Q: What does WC give for a neutral Ti antisite on the Ge site (Ti_Ge) in Ti2SiGe (space group #12) (+2.4% biaxial strain in the (001) plane of the ordered structure, 36-atom supercell, referenced to the pure elements) (remark: doubtful: it includes the strain energy of another functional's geometry)?
A: The formation energy is -0.3 eV.

Task: estimate the PET-MAD-S 1.6 (machine-learned potential) result for the (110) surface of zinc-blende InSb (space group F-43m) (7.0 Å film).
Answer: surface energy per unit area 0.5 J m⁻²

Task: estimate the r2SCAN+D3(BJ) result for an isolated sheet of ZrTiP2Cl2 (space group #6) (2L).
Answer: energy of cleavage 0.4 J m⁻²

Q: What does PET-MAD-S 1.6 (machine-learned potential) give for Br substituting for Se (Br_Se) (site 3 of 3) in Ta2SSe3 (space group #156) (1-in-12 replacement) (remark: doubtful: it includes the strain energy of another functional's geometry)?
A: The substitution energy is -0.3 eV.

Q: What does r²SCAN give for the (111) facet of Cu3Au-type MnPt3 (t_film = 11.2 Å) (remark: doubtful)?
A: The average DOS within approximately ±0.2 eV of the Fermi level is 0.728 states/eV per atom.

Q: What does GGA-PBE give for NaAu2CdGe2 (space group Imm2)?
A: The minimum optical phonon frequency ω_min at the Γ point (imaginary modes negative) is 35.09 cm⁻¹.

Q: What does LDA give for Hf2S2SeTe (space group #156) (remark: doubtful: the average over energy may be far from the value at the Fermi level itself, and can even change the other way)?
A: The average DOS within approximately ±0.4 eV of the Fermi level is 0.217 states/eV per atom.

Experiment gives the (110) surface of AlSb (F-43m) an ionisation energy of 5.15 eV (single crystal, (110) face, photoelectric threshold).
Q: What does PBE+D3(BJ) give for the (110) facet of aluminum antimonide (space group #216) (t_film = 19.5 Å)?
A: The VBM depth below vacuum is 4.8 eV.

Q: What does GGA-PBEsol give for the (010) facet of AlBNP (space group #8) (t_film = 4.6 Å)?
A: The average DOS within approximately ±0.2 eV of the Fermi level is 0.302 states/eV per atom.

Task: estimate the r²SCAN result for thorium copper silicide (ThCu2Si2) (space group #129).
Answer: mean atomic volume 17 Å3/atom

Task: estimate the PBE+D3(BJ) result for Sn3Se2S4 (space group P-1).
Answer: electron band mass 0.35 m_0

Task: estimate the GGA-PBE result for the (010) facet of tantalum pentoxide (space group #65) (t_film = 13.1 Å).
Answer: mean NN distance 1.943 Å, z_max − z_min of the slab's atomic positions 11.11 Å and shortest interatomic distance d_min 1.894 Å

Task: estimate the HSEsol result for lanthanum lutetium scandium oxide (La2LuScO6) (space group #6).
Answer: computed maximum bandgap in the neighbourhood of the Fermi energy 4.873 eV and computed energy separation between the highest filled and lowest empty states 4.873 eV

Task: estimate the r²SCAN result for Sn substituting for Al (Sn_Al) (site 1 of 2) in intermetallic NbNiAl2 (space group #119) (1-in-18 replacement) (remark: doubtful: it includes the strain energy of another functional's geometry).
Answer: substitution energy 1.1 eV

Task: estimate the GGA-PBEsol result for the (010) facet of rammelsbergite (nickel diarsenide) (t_film = 11.5 Å).
Answer: average DOS within approximately ±0.2 eV of the Fermi level 0.488 states/eV per atom

Task: estimate the GGA-PBE result for a (110) film of GaBi (about 9 Å thick, with As for the outermost Bi) (remark: doubtful: the gap is so narrow that the bands may be crossed or inverted).
Answer: computed energy gap 0.1 eV

In the lab, bulk GeO2 (rutile, P42/mnm) shows a band gap of 4.68 eV.
Q: What does GGA-PBE give for the (001) surface of GeO2 (space group P43212) (5.5 Å film)?
A: The computed energy gap is 2.0 eV.

Task: estimate the GGA-PBEsol result for Si substituting for Sb (site 2 of 2) in a sheet of BiSb3O4Br4 (1 in 6) (remark: doubtful).
Answer: vacuum work function 4.4 eV

Task: estimate the PBE+rVV10L result for a (100) surface slab of tin silicide (SnSi) (~11 Å thick, outermost Si replaced by Ge).
Answer: vacuum work function 4.3 eV

Q: What does PW91 give for a (111) surface slab of cobalt disilicide (~12 Å thick, outermost Si replaced by Ti)?
A: The vacuum work function is 3.1 eV.

Q: What does GGA-PBE give for O substituting for N (O_N) (next to 3 Hf and 3 Nb) in hafnium tantalum niobium nitride (HfTaNb2N4) (space group #156) (1-in-16 replacement) (remark: doubtful: it includes the strain energy of another functional's geometry)?
A: The substitution energy is -0.9 eV.

Q: What does GGA-PBE give for A15 Mo3Ga (space group #223)?
A: The average DOS within approximately ±0.4 eV of the Fermi level is 0.444 states/eV per atom.

Q: What does LAK give for Sr2CdSi2O7 (space group #113)?
A: The formation enthalpy is -3.0 eV atom⁻¹.

Task: estimate the RPBE result for the (110) surface of rock-salt NaF (space group Fm-3m) (11.3 Å film).
Answer: electron affinity 1.0 eV